- δ-titanium mononitride, V_{N}-mediated S_{N} diffusion, path: the lowest for long-range travel: RPBE (remark: not checked against measurements) migration barrier 3.44 eV
- BCl3(ads) on dehydrated amorphous SiO2, 1.4 free OH per 100 Å², strained Si exposed, coverage 0.69 per nm², reacted: split into BCl2 (on O) and Cl (on Si), 1 B-Cl bond opened: ωB97M-V//r2SCAN+rVV10 (remark: the same calculation in r2SCAN+rVV10 missed its lab check; one small patch, and a learned potential made the glass; the surface is metastable, as it has a lower form; other products may be lower) reactive adsorption energy from the gas (negative if exothermic) -3.46 eV
- amorphous mixed oxide of indium, gallium and zinc in the atomic proportions 1:1:2, O atom (bonded to 1 In and 2 Zn; 2.44 Å from the defect) at an O vacancy holding two H (charge 0; as two H on metals; the missing O was bonded to 1 In and 3 Zn; nearest metals Zn at 1.8 Å, In at 2.1 Å, Zn at 2.1 Å, Zn at 2.6 Å and Zn at 3.5 Å): DFT (r2SCAN) (remark: such values missed their lab check; a learned potential made the glass) quadrupole coupling C_Q of ¹⁷O 4.47 MHz, field-gradient asymmetry η 0.74
- a free-standing (010) film of 6 cation layers cut from monoclinic (P21/c) HfO2, with 1 NH3 taken up on each face per 26 Å² cell: one-shot HSE06 on r2SCAN+rVV10 orbitals and geometries (remark: not checked against measurements; sensitive to the arrangement of H) change in ionisation energy from the bare film (from the bulk band edge, mean of both faces) -1.61 eV
- the reaction TiCpCl3* → TiCpCl2* + Cl* on Al-terminated γ-TiAl(110): RPBE//rev-vdW-DF2 (remark: this method puts whole depositions too far uphill; may include the slab's own magnetism) reaction energy (each species adsorbed separately) -0.37 eV
- bare amorphous InGaZnO4, F atom (bonded to Ga of the surface; F-surface Ga 1.75 Å) of reacted NF3 (split into NO (with O from the slab, on O), F (on In and Zn) and 2 × F (on Ga)), coverage 0.86 per nm²: PBEsol ΔSCF on r2SCAN+rVV10 geometries (remark: not checked against measurements; one small patch, and a learned potential made the glass; other products may be lower) core-level F 1s binding-energy shift (relative to F bonded to N in gaseous NF3) -4.87 eV
- gas-phase dissociative ionization e⁻ + TiF4(py) → TiF3(py) + F⁺ + 2 e⁻, py: pyridine: PBE0-D3(BJ)//ωB97X-D3(BJ) (remark: not checked against measurements) thermochemical threshold energy at 0 K 22.62 eV
- gas-phase electron-impact dissociative ionization GeCl2I + e⁻ → Cl⁺ + GeClI + 2e⁻: r2SCAN-D4//ωB97X-D3(BJ) (remark: not checked against measurements) thermochemical threshold energy at 0 K 15.30 eV